First-principles data

Formula; Space group; Case; Theory; Remark; Result
Ru2CoNiAl4; P4/mmm, No. 123; neutral vacant cobalt site, 32-atom cell; HSE; doubtful: the average over energy may be far from the value at the Fermi level itself, and can even change the other way; N(E) within ~0.4 eV of E_F 0.191 states/eV per atom
Ru2NiCu; P2/m, No. 10; -; r²SCAN; -; N(E) within ~0.4 eV of E_F 1.214 states/eV per atom
AuCu3Zn4; P4/mmm, No. 123; substitutional indium impurity at the zinc site, 1 in 16; WC; -; N(E) within ~0.4 eV of E_F 0.240 states/eV per atom
Ti4MoRu3; P4/mmm, No. 123; substitutional niobium impurity at the titanium site (next to 8 Ru), 1 in 16; r²SCAN; -; N(E) within ~0.4 eV of E_F 0.531 states/eV per atom
Mn3Ni; I4/mmm, No. 139; substitutional molybdenum impurity at the manganese site (site 1 of 2), 1 in 24; GGA-PBEsol; doubtful; "N(E) within ~0.4 eV of E_F 1.172 states/eV per atom; near-E_F spin polarization 20.81 %; net spin magnetic moment per cell 10.93 Bohr magnetons; maximum local spin moment 1.498 Bohr magnetons"
Ca6Ag16N; Im-3m, No. 229; neutral carbon in an interstitial position, 46-atom cell; TASK; -; N(E) within ~0.4 eV of E_F 0.332 states/eV per atom
Hf4BN3; Pm-3m, No. 221; -; HSE; -; N(E) within ~0.4 eV of E_F 0.231 states/eV per atom
Mo4Ni3; Cmmm, No. 65; substitutional titanium impurity at the molybdenum site (15-fold site), 1 in 16; N12; -; N(E) within ~0.4 eV of E_F 1.165 states/eV per atom
AlS; Fm-3m, No. 225; -; GGA-PBEsol; -; N(E) within ~0.4 eV of E_F 0.390 states/eV per atom
MgY6Ru5; C2/m, No. 12; -; r2SCAN+rVV10; -; N(E) within ~0.4 eV of E_F 0.585 states/eV per atom
CaPt3Al2; P6/mmm, No. 191; neutral vacant aluminum site, 36-atom cell; GGA-PBEsol; -; N(E) within ~0.4 eV of E_F 0.348 states/eV per atom
LiIrBi2O6; R3, No. 146; -; r2SCAN+SOC; -; N(E) within ~0.4 eV of E_F 0.371 states/eV per atom
SrAg3Ga2; P6/mmm, No. 191; substitutional lead impurity at the gallium site, 1 in 12; GGA-PBEsol; -; N(E) within ~0.4 eV of E_F 0.452 states/eV per atom
PbO2; Pnma; Br substituting for O (4-fold site), 1 in 16; AM05; -; N(E) within ~0.4 eV of E_F 0.091 states/eV per atom
D022 NbAl3; I4/mmm, No. 139; substitutional beryllium impurity at the aluminum site (site 1 of 2), 6.67% Be; HSE; -; N(E) within ~0.4 eV of E_F 0.194 states/eV per atom
LaPt4Pd; P6/mmm, No. 191; -; r²SCAN; -; "N(E) within ~0.4 eV of E_F 0.638 states/eV per atom; G_Hill 74.31 GPa; modulus of elasticity (Hill average) 196.5 GPa; c11 274.6 GPa; c12 139.5 GPa; c13 124.9 GPa"
Rh2PtAl; I-4m2, No. 119; neutral vacant rhodium site (site 2 of 2), 32-atom cell; SCAN+rVV10; -; N(E) within ~0.4 eV of E_F 0.795 states/eV per atom
Pd2CuIn; P4/mmm, No. 123; neutral boron in an interstitial position, 32-atom cell; HSE; -; N(E) within ~0.4 eV of E_F 0.236 states/eV per atom
LaPd4P2; P42/mnm; -; OFR2; -; N(E) within ~0.4 eV of E_F 0.614 states/eV per atom
T2-phase Ta5B2Ge; -; substitutional aluminum impurity at the boron site, 12.5% Al; GGA-PBEsol; -; N(E) within ~0.4 eV of E_F 0.368 states/eV per atom
Zr3AlC2 MAX phase; P6_3/mmc, No. 194; substitutional germanium impurity at the carbon site, 25% Ge; LDA; -; N(E) within ~0.4 eV of E_F 0.453 states/eV per atom
Ag3SbO4; P-43n; -; r²SCAN; -; N(E) within ~0.4 eV of E_F 0.387 states/eV per atom
Ta3Nb2N5; P-6m2; -; GGA-PBEsol; -; N(E) within ~0.4 eV of E_F 0.122 states/eV per atom
ordered Mg0.6Zn0.4; C2/m, No. 12; substitutional aluminum impurity at the zinc site, 1 in 12; HISS; -; N(E) within ~0.4 eV of E_F 0.260 states/eV per atom
VCr2Pt8; Immm, No. 71; -; r²SCAN; -; "N(E) within ~0.4 eV of E_F 0.687 states/eV per atom; near-E_F spin polarization 14.90 %; maximum local spin moment 3.007 Bohr magnetons"
TiWMoAl; F-43m, No. 216; -; GGA-PBEsol; -; N(E) within ~0.4 eV of E_F 0.895 states/eV per atom
Zr2PtNiGe4; Pm, No. 6; -; HSE; -; N(E) within ~0.4 eV of E_F 0.329 states/eV per atom
Sc4Ir2In; R-3m, No. 166; substitutional platinum impurity at the iridium site, 1 in 8; BEEF-vdW; -; N(E) within ~0.4 eV of E_F 0.637 states/eV per atom
Hf3PtCu2Zn3; P31m, No. 157; neutral carbon in an interstitial position, 27-atom cell; r²SCAN; -; N(E) within ~0.4 eV of E_F 0.568 states/eV per atom
AgCu3; P4/mmm, No. 123; neutral vacant copper site (next to 12 Cu), 32-atom cell; LDA; -; N(E) within ~0.4 eV of E_F 0.284 states/eV per atom
Zr2VTe6; -; sheet; LDA; -; "N(E) within ~0.4 eV of E_F 0.628 states/eV per atom; near-E_F spin polarization 21.75 %; maximum local spin moment 0.788 Bohr magnetons"
L12 AuCu3; Pm-3m, No. 221; substitutional yttrium impurity at the gold site, 1 in 8; GGA-PBEsol; -; N(E) within ~0.4 eV of E_F 0.320 states/eV per atom